Simulation summary

orthorhombic Zn$_{2}$Cd$_{2}$S$_{3}$Se (Pmm2) by HSE06 → calculated minimum vertical band gap 2.249 eV
monoclinic TiHfSe$_{2}$Te$_{2}$ (Pm), +1.5% biaxial strain in the (100) plane by HISS (remark: doubtful) → calculated minimum vertical band gap 0.377 eV
Cu2CdGeTe4 (I-42m), at 0.5 GPa by r2SCAN0 (remark: doubtful) → calculated minimum vertical band gap 1.472 eV
Li2InGaTe4 (I-4), at 8 GPa by r2SCAN → calculated minimum vertical band gap 2.456 eV
AlVO4 (F-43m), -2% biaxial strain in the (001) plane by LDA → calculated minimum vertical band gap 3.566 eV
ScIn2AlN4 (Amm2), at 8 GPa by PBE0 → calculated minimum vertical band gap 3.268 eV
orthorhombic ZrBaS$_{3}$ (Cmmm) by HSE06 → calculated minimum vertical band gap 1.426 eV; vs measured: ZrBaS3 (perovskite, Pnma): band gap 1.73 eV (direct, UV-Vis and photoluminescence)
Ba₂HFI₂ (P4̄m2), -0.8% uniaxial strain along [110] by HSE06 → calculated minimum vertical band gap 4.432 eV
rhombohedral Al$_{3}$GaBP$_{5}$ (R3m), -1% biaxial strain in the (0001) plane by DD-PBE0 → calculated minimum vertical band gap 1.703 eV
rhombohedral ZnHgMg$_{2}$Se$_{4}$ (R3m) by HSE06 → calculated minimum vertical band gap 1.470 eV
orthorhombic PtPd$_{2}$Cs$_{2}$Se$_{4}$ (Fmmm), +1.5% biaxial strain in the (010) plane by HSE06 → calculated minimum vertical band gap 2.125 eV
tetragonal SnO$_{2}$ (I$\bar{4}$2d) by HLE17 → calculated minimum vertical band gap 3.193 eV; vs measured: SnO2 (tetragonal, P42/mnm): band gap 3.6 eV
monoclinic GaHg$_{2}$CuTe$_{3}$S (Cm) by HSE06 → calculated minimum vertical band gap 0.662 eV
tetragonal SnAlAgSe$_{4}$ (I$\bar{4}$) by DSH → calculated minimum vertical band gap 2.525 eV
stannite SnZnAg$_{2}$S$_{4}$ by HSE06 → calculated minimum vertical band gap 1.397 eV
hexagonal Fr$_{6}$Se$_{2}$IBr (P$\bar{6}$m2), +2% biaxial strain in the (0001) plane, other dimensions held by TASK → calculated minimum vertical band gap 3.716 eV